First-principles data

W2Ru5 (No. 166) by PET-OMAD-S (machine-learned potential) => formation energy 0.15 eV atom⁻¹